cubic TiPd3S4 (Pm-3n, cubic), (110) face; PBEsol (remark: perhaps lowered by a distortion); surface energy γ: 0.20 J/m^2
orthorhombic AlFeB (Cmcm, orthorhombic); r2SCAN; mass density: 5.16 g cm⁻³; energy relative to the most stable decomposition products: 99 meV per atom; E_coh: 5.00 eV/atom; density of states at the Fermi energy: 0.23 per eV per atom
hexagonal NbNa2Se3 (P63/mcm, hexagonal); r2SCAN+rVV10; maximum local magnetic moment: 0.69 μ_B; magnetic polarization J: 0.00 T; E(lowest non-FM order) − E(FM): -1 meV per magnetic atom
tetragonal Ni4Mn3Ge (P4/mmm, tetragonal), (100) face; r2SCAN; workfunction: 4.09 eV
tetragonal Mn4ZnO5 (I4/m, tetragonal); r2SCAN+U; net magnetic moment μ: 0.00 Bohr magnetons per atom
YNbO3 (Pma2); r2SCAN; mass density: 6.00 g cm⁻³; energy relative to the most stable decomposition products: -27 meV per atom; E_coh: 7.13 eV/atom
tetragonal ZrBa3O5 (P4/ncc, tetragonal); r2SCAN; mass density: 5.44 g cm⁻³; energy relative to the most stable decomposition products: 118 meV per atom; E_coh: 6.01 eV/atom
tetragonal BeZn2MgTe4 (I-4, tetragonal); r2SCAN; modulus of rigidity (G): 24 GPa; modulus of elasticity in tension: 61 GPa
hexagonal Mn6Ti3Sc3Ge4Si2 (P-62m, hexagonal); r2SCAN; average volume per atom: 15.6 Å^3/atom
orthorhombic WVO4 (Pbcn, orthorhombic); r2SCAN; bulk modulus: 237 GPa
monoclinic Co6B (P21/m, monoclinic); r2SCAN; mass density: 8.60 g cm⁻³; energy relative to the most stable decomposition products: 21 meV per atom; E_coh: 5.00 eV/atom; density of states at the Fermi energy: 0.74 per eV per atom
MgNiGe3As4 (P-1); r2SCAN+rVV10; average volume per atom: 21.2 Å^3/atom
AlWO4 (C2/m); r2SCAN; calculated E_g: 1.40 eV
triclinic MoSeF7 (P-1, triclinic); r2SCAN+U+rVV10; formation energy: -2.22 eV/atom
tetragonal Zr3Hf4GeO16 (P-42m, tetragonal); HSE06; mass density: 8.35 g cm⁻³
rhombohedral IrNi (R-3m, rhombohedral), (02-21) face; r2SCAN; surface energy γ: 2.60 J/m^2